Simulation summary

| Formula | Case | Theory | Remark | Result |
|---|---|---|---|---|
| TiCl4 adsorbed on bare monoclinic ZrO2(-111) | coverage 0.75 per nm², intact | r²SCAN+rVV10 | - | d_min(Cl_ads-Zr_surf) 2.77 Å; d_min(Ti_ads-O_surf) 1.74 Å; largest change in titanium-chlorine bond length on adsorption 0.370 Å |
| chlorine adatom on the clean ZrN (100) surface | surface coverage 0.73 /nm² | RPBE | the program warned about an electronic state | d_min(Cl_ads-Zr_surf) 2.53 Å |